DFT results

[HSE06 hybrid DFT] Rb2PoCl6 (I4/m), (101) surface, 17.9 Å film: computed band gap = 4.34 eV
[r2SCAN meta-GGA] Ti2Mo6Al (C2/m), (100) slab, slab thickness = 12.1 Å: work function = 3.48 eV
[HSE12] VNbCSn (P-6m2), (11-20) slab, slab thickness = 4.7 Å: computed band gap = 0.00 eV
[HSE06 hybrid DFT] NbTi5C6 (P-3m1), neutral O interstitial, 48-site supercell, all Δμ = 0 relative to the elemental phases (remark: doubtful: it includes the strain energy of another functional's geometry): formation energy = 2.39 eV
[r2SCAN meta-GGA] Ta4NiPt3Si4 (P-43m) (remark: doubtful: the cell and its end members may not have kept one structure): energy of mixing from TaPtSi and TaNiSi in the F-43m structure = -27.66 meV/atom
[TM] Co4Ni (Immm), (010) slab, slab thickness = 3.5 Å (remark: doubtful: it includes the strain energy of another functional's geometry): surface energy = 2.99 J/m²
[rMS-RPBEl] ScFeAl2 (P4/mmm), (110) slab, slab thickness = 6.2 Å: work function = 3.57 eV
[r2SCAN+D3(BJ)] SrO3 (Aea2), (100) slab, slab thickness = 17.6 Å: surface energy = 0.66 J/m²
[r2SCAN+SOC] RuNi3Si4 (R3): density of states within about 0.4 eV of the Fermi level = 0.285 states/eV per atom
[r2SCAN meta-GGA] Ni3Fe3Cu2 (Cmmm): density of states within about 0.4 eV of the Fermi level = 0.666 states/eV per atom, spin polarisation near the Fermi level = -59.54 %, shear modulus (Hill average) = 78.00 GPa, Young's modulus (Hill average) = 205.4 GPa, highest zone-centre vibration of the computed cell = 289.1 cm⁻¹, largest spin moment on one atom = 3.095 μB
[DFT (PBEsol)] MgSc2Zn (Fm-3m) (remark: without LO-TO splitting): highest zone-center phonon = 279 cm⁻¹
[DFT-LDA] BaSrSnTe3 (C2) (remark: doubtful: it includes the strain energy of another functional's geometry): formation energy = -1.21 eV per atom
[DFT-LDA] Zr6PtPd (I4/mmm), (100) slab, slab thickness = 11.7 Å: density of states within about 0.2 eV of the Fermi level = 0.957 states/eV per atom
[HSE06 hybrid DFT] La2In (Pnma) (remark: doubtful: it includes the strain energy of another functional's geometry): formation energy = -0.46 eV per atom
[DFT (PBEsol)] Rb2LaNb2O7Cl (P4/mmm), N substituting for O (6-fold site), 14.3% N (remark: doubtful: differences from other cells or methods may come from unequal k-meshes, smearings or other settings): largest spin moment on one atom = 0.737 μB
[OFR2] Sr5Cu2O8 (I4/mmm), Ca atom occupying a Sr lattice site (site 2 of 2), sublattice concentration 1/15 (remark: doubtful: it includes the strain energy of another functional's geometry): substitution energy = -0.19 eV
[DFT-LDA] tetragonal YC2 (I4/mmm), La substituting for Y, 1 in 8: density of states within about 0.4 eV of the Fermi level = 0.279 states/eV per atom
[PBEsol+D3(BJ)] Al2TeSe4 (I4/m), neutral Al vacancy, supercell of 28 atoms: computed gap between filled and empty levels = 0.000 eV
[DFT (PBEsol)] BiAsS3 (Pnma), (010) slab, slab thickness = 3.8 Å: mean distance to the nearest neighbour = 2.325 Å, distance between the film's outermost nuclei = 2.544 Å, shortest distance between two atoms = 2.245 Å
[PET-OMAD-S (machine-learned potential)] stannite copper cadmium germanium selenide, Mg atom occupying a Cu lattice site, sublattice concentration 1/8: substitution energy = -1.41 eV
[r2SCAN meta-GGA] In4Al3Sb7 (Imm2), neutral In vacancy (site 2 of 2), 28-atom cell, from the pure elements (remark: doubtful): formation energy = 2.91 eV
[r2SCAN meta-GGA] Mg4AgGa5 (P4/mmm), (110) slab, slab thickness = 8.4 Å: density of states within about 0.2 eV of the Fermi level = 0.367 states/eV per atom
[r2SCAN+rVV10] Lu2Zr2O7 (C2/m), (110) slab, slab thickness = 5.4 Å: computed smallest direct gap = 3.753 eV
[r2SCAN meta-GGA] RhTeBr (P3m1), Pd substituting for Rh, 1 in 9 (remark: doubtful): net spin moment of the cell = 0.407 μB, largest spin moment on one atom = 0.133 μB
[r2SCAN meta-GGA] Ni3CuAl2 (P4/mmm), (101) slab, slab thickness = 8.2 Å: density of states within about 0.2 eV of the Fermi level = 0.532 states/eV per atom
[OFR2] ScBi2S4Br (C2/m), neutral S on the Br site, supercell of 48 atoms (remark: doubtful): computed widest gap near the Fermi level = 1.313 eV
[r2SCAN meta-GGA] CuCo2Te4 (I4_1/amd), Br atom occupying a Te lattice site, sublattice concentration 1/16: density of states within about 0.4 eV of the Fermi level = 0.338 states/eV per atom
[r2SCAN meta-GGA] Mo2RhCo (P4/mmm), W atom occupying a Mo lattice site, sublattice concentration 1/16: substitution energy = 0.05 eV
[PET-OMat-S (machine-learned potential)] TiCoSi4 (R-3m), Ge atom occupying a Si lattice site (6-fold site), sublattice concentration 1/16: substitution energy = 0.56 eV
[r2SCAN+SOC] Au5Ag5Sn2 (C2/m), Pd atom occupying an Au lattice site (next to 7 Ag, 3 Au and 2 Sn), sublattice concentration 1/15: density of states within about 0.4 eV of the Fermi level = 0.293 states/eV per atom
[r2SCAN+rVV10] Ni2ZrGe2 (P4/nmm), (100) slab, slab thickness = 3.8 Å: work function = 4.57 eV
[r2SCAN+rVV10] Cs2KCrBr6 (Fm-3m), (110) slab, slab thickness = 11.8 Å: ionization energy = 6.16 eV